DFT results

formula  space group  case  method  remark  result
trirutile O6Ta2V  -  -  MGGAC  not the ground state  net magnetization 0.3 μ_B/atom
ScRhNi4  F-43m  -  PBEsol  -  average DOS within approximately ±0.4 eV of the Fermi level 1.563 states/eV per atom; spin polarisation in the vicinity of the Fermi level -23.80 %; maximum local spin moment 0.357 Bohr magnetons
tetragonal AlBeGaSe4  I-4  Pb substituting for Al, 1/8 substitution  r2SCAN  -  substitution energy E_sub 2.6 eV
tetragonal Al5Ir4Nb (110)  P4/mmm  thickness t = 4.2 Å  r2SCAN  -  ⟨dNN⟩ 2.555 angstrom; vertical distance between the film's topmost and bottommost nuclei 2.132 angstrom; separation of the closest pair of atoms 2.500 angstrom
tetragonal CrRuTa6  I4/mmm  -  HSE06  -  calculated band-gap energy 0.0 eV
Mo2Nb2Zr  -  slab model of the (001) surface, thickness ≈ 9 Å, indices referred to the ordered cell, Cr substituted for the outermost Mo  PBEsol  -  average DOS within approximately ±0.2 eV of the Fermi level 1.116 states/eV per atom; spin polarisation in the vicinity of the Fermi level -7.53 %; maximum local spin moment 2.621 Bohr magnetons
orthorhombic Au2CuTa3Zn6  Cmmm  -  HSE06  -  V/N 16 A^3/atom
1T-niobium disulfide  P-3m1  -  r²SCAN+D3(BJ)  -  average DOS within approximately ±0.4 eV of the Fermi level 0.515 states/eV per atom; G_VRH 32.97 GPa; modulus of elasticity (Hill average) 80.18 GPa; elastic constant C11 162.9 GPa; elastic constant C12 38.21 GPa; elastic constant C13 11.21 GPa
trigonal S3SnTeV  P3m1  -  r²SCAN+D3(BJ)  -  average DOS within approximately ±0.4 eV of the Fermi level 0.332 states/eV per atom; spin polarisation in the vicinity of the Fermi level 73.93 %; maximum local spin moment 1.433 Bohr magnetons
tetragonal CoNi5 (101)  P4/mmm  thickness t = 4.8 Å  HSE06  -  calculated band-gap energy 0.0 eV
Y4SiSe3  I4/mmm  (100) surface, 8.6 Å film  r2SCAN  -  work function Φ 2.8 eV
tetragonal CuPdV3  I4mm  neutral Cu-on-Pd antisite, 25 atoms per supercell, pure elements as reference  WC  doubtful: it includes the strain energy of another functional's geometry  ΔEf 0.7 eV
Ti2Ni  Fd-3m  V substituting for Ti (6-fold site), 1 in 16  SOGGA11  -  substitution energy E_sub 0.3 eV
monoclinic S5Se3TaW3  Cm  neutral S vacancy (site 5 of 5), 24 atoms per supercell, pure elements as reference  vdW-DF-cx  doubtful: it includes the strain energy of another functional's geometry  ΔEf 4.1 eV
ScPd2Ga  Fm-3m  Pb substituting for Ga, 25% Pb  HISS  -  average DOS within approximately ±0.4 eV of the Fermi level 0.355 states/eV per atom
trigonal Au2In2Sn  P-3m1  -  MACE-MPA-0 (machine-learned potential)  -  ΔHf -0.2 eV atom⁻¹
HfTaFe4  F-43m  neutral Hf vacancy, 24-atom cell  mBEEF  doubtful  total magnetic moment per cell 28.7 Bohr magnetons
monoclinic Al5Ga3N4P4  Pm  neutral P vacancy (site 1 of 4), calculated in a cell of 32 atoms  r²SCAN+D3(BJ)  -  total magnetic moment per cell 0.955 Bohr magnetons; maximum local spin moment 0.122 Bohr magnetons
LiF2H  P63/mmc  neutral H interstitial, 32-atom cell  r2SCAN  -  total magnetic moment per cell 1 Bohr magnetons
monoclinic La4Pd2Sn5  C2/m  -  PBEsol  without LO-TO splitting  maximum zone-center phonon frequency (no LO-TO splitting) 188 cm^-1
YBi2ScO6  P1  -  r2SCAN  -  ΔHf -2.6 eV atom⁻¹
rhombohedral MgPb3S4 (11-20)  R-3m  thickness t = 10.1 Å  r2SCAN  -  conduction band minimum below the vacuum level 3.8 eV
monoclinic HfSbSe4  C2/m  ultrathin sheet, 2-layer slab  r2SCAN  -  calculated band-gap energy 0.0 eV
monoclinic Co2Sc2Si  C2/c  -  HSE12s  -  average DOS within approximately ±0.2 eV of the Fermi level 0.580 states/eV per atom